compound; system; theory; remark; net GPC (Mo, 400 °C) [atoms/nm²]; net GPC (Si, 400 °C) [atoms/nm²]
thermal ALD of MoSi2 on Si-terminated hexagonal MoSi2(10-11) from MoOCl4, then Si2H6; doses: 10 Pa for 2 s then 100 Pa for 10 s, with 5 s purges; a mean-field microkinetic model on optB88-vdW//rev-vdW-DF2 (worse than guessing on published processes); "this model missed its lab check; some by-products' volatility is assumed; saturation is unsure, as dense layers rebuild the surface; self-limited growth; the amount may depend on the film's assumed reach"; 0.91; 1.8